HfTaN [Pmn21], Pmn21 order with 42% unlike pairs / r²SCAN / near-Fermi-level density of states (DOS, window half-width ≈ 0.4 eV): 0.335 states/eV per atom / energy measured from that of the Pm ordering with an unlike-pair fraction of 50%: 8.093 meV atom⁻¹
VZrHfN$_{3}$ [P3m1] / r2SCAN+rVV10 (remark: doubtful) / near-Fermi-level density of states (DOS, window half-width ≈ 0.4 eV): 0.547 states/eV per atom
TiMoGe4 [P2/c], on the lattice of TiMoSi4 / r2SCAN+rVV10 / near-Fermi-level density of states (DOS, window half-width ≈ 0.4 eV): 0.396 states/eV per atom
AlTa$_{6}$SiC$_{4}$ [P$\bar{6}$m2] / PBEsol / near-Fermi-level density of states (DOS, window half-width ≈ 0.4 eV): 0.320 states/eV per atom
WMo2N3 [P63/mmc] / PBEsol / near-Fermi-level density of states (DOS, window half-width ≈ 0.4 eV): 0.453 states/eV per atom
ReW$_{3}$V$_{4}$Zr$_{4}$ [C2/m], +2% [100] uniaxial strain, lateral dimensions fixed / AM05 (remark: doubtful) / near-Fermi-level density of states (DOS, window half-width ≈ 0.4 eV): 0.945 states/eV per atom
Th$_{2}$Sb$_{2}$TeSe [P2$_{1}$/m], at 3 GPa / AM05 / near-Fermi-level density of states (DOS, window half-width ≈ 0.4 eV): 0.538 states/eV per atom
Fe (iron) [I4/mmm] / r²SCAN / near-Fermi-level density of states (DOS, window half-width ≈ 0.4 eV): 1.109 states/eV per atom / largest local spin magnetic moment μ$_{spin}$: 2.509 μB; vs experiment: Fe (γ (fcc)): ordered moment = 0.7 μB (for Fe, precipitates in fcc copper, 1.5-4.6 K, neutron diffraction)
MoHfTe$_{4}$ [Pm], in the unit cell of TiMoTe$_{4}$ / r2SCAN+rVV10 / near-Fermi-level density of states (DOS, window half-width ≈ 0.4 eV): 0.456 states/eV per atom
CuNi4AlSe8 [F-43m] / MS2 / near-Fermi-level density of states (DOS, window half-width ≈ 0.4 eV): 0.630 states/eV per atom
HfRuN [Pm], on the lattice of HfZrN / PBEsol (remark: doubtful: a control may not isolate what it is meant to, or may not be quite as described) / near-Fermi-level density of states (DOS, window half-width ≈ 0.4 eV): 0.580 states/eV per atom
Co$_{2}$HfSc [Fm$\bar{3}$m] / PBE / near-Fermi-level density of states (DOS, window half-width ≈ 0.4 eV): 0.534 states/eV per atom / spin polarisation in the vicinity of the Fermi level: 25.68 % / largest local spin magnetic moment μ$_{spin}$: 0.837 μB
WHf$_{3}$O$_{8}$ [Amm2] / PBE (remark: doubtful) / near-Fermi-level density of states (DOS, window half-width ≈ 0.4 eV): 0.358 states/eV per atom
ZnCoO$_{2}$ [Cm], biaxially strained by -3% in the (001) plane / PBE / near-Fermi-level density of states (DOS, window half-width ≈ 0.4 eV): 0.420 states/eV per atom / spin polarisation in the vicinity of the Fermi level: -92.08 % / largest local spin magnetic moment μ$_{spin}$: 2.342 μB
VMo$_{3}$S$_{7}$Se [Cm], at 2 GPa / GFN1-xTB (tight binding) / near-Fermi-level density of states (DOS, window half-width ≈ 0.4 eV): 0.419 states/eV per atom
Nb$_{3}$SnPb$_{2}$O$_{9}$ [P$\bar{3}$m1] / RPBE / near-Fermi-level density of states (DOS, window half-width ≈ 0.4 eV): 0.359 states/eV per atom